1. gersdorffite (nickel arsenic sulfide) (P2_13, No. 198), neutral Ni monovacancy, vs. pure elements, 24 atoms/cell: BEEF-vdW formation energy 1.6 eV
2. orthorhombic Mo5W7 (Cmmm, No. 65), neutral W monovacancy (site 3 of 3), W-rich environment, 24 atoms per supercell: r²SCAN-L (remark: doubtful: it includes the strain energy of another functional's geometry) formation energy 3.1 eV
3. monoclinic In3Sc3YN7 (Cm, No. 8), neutral Y on the Sc site (site 2 of 3), vs. pure elements, 42 atoms/cell: DFT (r2SCAN) formation energy 0.4 eV
4. Sr6PtBi2 (P-62m), neutral Sr vacancy (11-fold site), 27-atom cell, from the pure elements: r²SCAN+SOC (remark: doubtful: it includes the strain energy of another functional's geometry) formation energy 1.0 eV
5. triclinic TiCuTlTe3 (P-1, No. 2), neutral Tl on the Te site (next to 3 Ti), vs. pure elements, 36 atoms/cell: DFT (PBEsol) formation energy 1.7 eV
6. Sr2Au2Sb (C2/m), neutral Sb vacancy, 30-atom cell, from the pure elements: DFT (r2SCAN) formation energy 2.1 eV
7. tetragonal SnTa3 (P4/mmm, No. 123), neutral Ta monovacancy (site 1 of 2), Sn-rich environment, 32 atoms per supercell: hybrid DFT (HSE06) (remark: doubtful: it includes the strain energy of another functional's geometry) formation energy 2.6 eV
8. trigonal PtHf3Se8 (P-3m1, No. 164), neutral Pt monovacancy, vs. pure elements, 48 atoms/cell: SG4 (remark: doubtful: it includes the strain energy of another functional's geometry) formation energy 3.6 eV
9. In5Ga3Se4S4 (P3m1), neutral In vacancy (site 1 of 5), 48-atom cell, from the pure elements: rVV10 formation energy 2.0 eV
10. Fe2RhAu (P4/mmm), neutral Au vacancy, 32-atom cell, from the pure elements: DFT (r2SCAN) formation energy 2.1 eV
11. tetragonal Pt3TaCa2Si4 (P-4m2, No. 115), neutral Ta monovacancy, vs. pure elements, 40 atoms/cell: DFT (PBEsol) formation energy 1.5 eV
12. trigonal GaMg2 (P31m, No. 157), neutral Mg on the Ga site (site 2 of 2), Ga-rich environment, 54 atoms per supercell: DFT (PBEsol) formation energy 0.9 eV
13. orthorhombic Hg2CdTe3 (Pmm2, No. 25), neutral interstitial Hg, vs. pure elements, 24 atoms/cell: hybrid DFT (HSE06) (remark: doubtful: it includes the strain energy of another functional's geometry) formation energy 1.6 eV
14. WMo2Al (Fm-3m), neutral Al-on-Mo antisite, 32-atom cell, from the pure elements: DFT-LDA (remark: doubtful: it includes the strain energy of another functional's geometry) formation energy -0.2 eV
15. rhombohedral Ta2NbTi2C5 (R-3m, No. 166), neutral Ti monovacancy, vs. pure elements, 40 atoms/cell: DFT (PBEsol) formation energy 7.7 eV
16. triclinic Re2SeTe3 (P-1, No. 2), neutral interstitial Te, vs. pure elements, 36 atoms/cell: SevenNet-l3i5 (machine-learned potential) (remark: doubtful: it includes the strain energy of another functional's geometry) formation energy 2.2 eV
17. Hf4ZrSe8Te2 (P3m1), neutral Te-on-Se antisite (site 3 of 8), 45-atom cell, from the pure elements: rev-vdW-DF2 (remark: doubtful: it includes the strain energy of another functional's geometry) formation energy 0.8 eV
18. alpha-Gd2NCl3, neutral Cl monovacancy (8-fold site), vs. pure elements, 24 atoms/cell: mBEEF (remark: doubtful: it includes the strain energy of another functional's geometry) formation energy 4.2 eV
19. monoclinic TiCsTe2 (C2/c, No. 15), neutral Te on the Ti site, vs. pure elements, 32 atoms/cell: DFT (r2SCAN) formation energy 2.9 eV
20. tetragonal AlPt2Mg (P4/mmm, No. 123), neutral Pt on the Al site, vs. pure elements, 32 atoms/cell: hybrid DFT (HSE06) (remark: doubtful: it includes the strain energy of another functional's geometry) formation energy 2.0 eV
21. orthorhombic CuMgSb (Cmc2_1, No. 36), neutral Li interstitial defect, vs. pure elements, 24 atoms/cell: DFT (r2SCAN) formation energy 0.4 eV
22. Ir3CuAl4 (P4/mmm), neutral N interstitial, 32-atom cell, from the pure elements: SOGGA (remark: doubtful: it includes the strain energy of another functional's geometry) formation energy 0.6 eV
23. orthorhombic MoReV2S8 (Pmm2, No. 25), neutral H interstitial defect, vs. pure elements, 24 atoms/cell: r²SCAN+rVV10 formation energy 0.0 eV
24. monoclinic Ga4TeSe3 (P2_1/m, No. 11), neutral Se on the Ga site (site 1 of 4), vs. pure elements, 32 atoms/cell: MACE-MPA-0+D3(BJ) (machine-learned potential) formation energy 2.1 eV
25. Ag2CdSnS4 (Pm), neutral Ag vacancy (site 1 of 2), 32-atom cell, from the pure elements: optB86b-vdW (remark: doubtful: it includes the strain energy of another functional's geometry) formation energy 0.8 eV
26. cubic GaTa6Sb (Pm-3, No. 200), neutral Sb on the Ta site, vs. pure elements, 32 atoms/cell: PET-OMAD-S (machine-learned potential) formation energy 1.3 eV
27. MoAl12 (Im-3), neutral Al-on-Mo antisite, 52-atom cell, Mo-rich: r²SCAN+SOC (remark: doubtful: it includes the strain energy of another functional's geometry) formation energy 2.4 eV
28. rhombohedral MoLa3O6 (R-3, No. 148), neutral Cu interstitial defect, vs. pure elements, 40 atoms/cell: AM05 (remark: not the ground state; doubtful: it includes the strain energy of another functional's geometry) formation energy 3.1 eV
29. cubic GaCuLaMg (F-43m, No. 216), neutral Ga on the Mg site, vs. pure elements, 32 atoms/cell: DFT (PBEsol) formation energy 0.1 eV
30. trigonal Al2Ga6AsSb7 (P3m1, No. 156), neutral Ga monovacancy (site 5 of 6), vs. pure elements, 48 atoms/cell: DFT (PBEsol) formation energy 2.1 eV
31. TiTaIr2Co4 (Pmm2), neutral Ta-on-Ti antisite, 32-atom cell, from the pure elements: DFT (r2SCAN) formation energy 0.2 eV
32. monoclinic AlGa3N3As (Pm, No. 6), neutral Ga monovacancy (site 1 of 6), vs. pure elements, 32 atoms/cell: r²SCAN+D4 (remark: doubtful: it includes the strain energy of another functional's geometry) formation energy 2.2 eV